Simulation summary

crystal & system & functional & remark & solute binding energy relative to a substitutional site in bulk Cu, negative if bound [eV] \\
\hline
Li segregated at the Σ5 (310)[001] symmetric tilt grain boundary in fcc Cu & Cu substitutional site, 1.1 Å off the boundary plane, 1 solute/0.81 nm² & DFT-r2SCAN & this method missed its lab check & -0.05 \\